DFT results

trigonal Ga3Al3AsSb5 (P3m1) by PET-OMAD-S (machine-learned potential) -> formation energy -0.14 eV per atom
trigonal Pr3Mn7C2 (P-3m1) by GGA-PBE -> volume 15.0 Å³ per atom